Computed values

We ran G0W0@ωB97X-D3(BJ)//ωB97X-D3(BJ) on gaseous PdCp(NH2) (name: amido(cyclopentadienyl)palladium) (remark: not checked against measurements) and found that its binding energy of occupied level 19 counted down from the HOMO, degenerate levels counted once is 27.0 eV.

When gaseous FeCpCl (name: chloro(cyclopentadienyl)iron) is calculated with G0W0@ωB97X-D3(BJ)//ωB97X-D3(BJ) (remark: not checked against measurements), the binding energy of occupied level 19 counted down from the HOMO, degenerate levels counted once is 18.6 eV, the binding energy of occupied level 20 counted down from the HOMO, degenerate levels counted once is 23.1 eV, the binding energy of occupied level 21 counted down from the HOMO, degenerate levels counted once is 23.5 eV and the binding energy of occupied level 22 counted down from the HOMO, degenerate levels counted once is 27.7 eV.

When gaseous IrF4 (name: iridium tetrafluoride) is calculated with G0W0@ωB97X-D3(BJ)//ωB97X-D3(BJ) (remark: not checked against measurements), the binding energy of occupied level 19 counted down from the HOMO, degenerate levels counted once is 37.9 eV.

When gaseous MnCl3 (name: manganese trichloride) is calculated with G0W0@ωB97X-D3(BJ)//ωB97X-D3(BJ) (remark: not checked against measurements), the binding energy of occupied level 19 counted down from the HOMO, degenerate levels counted once is 25.1 eV.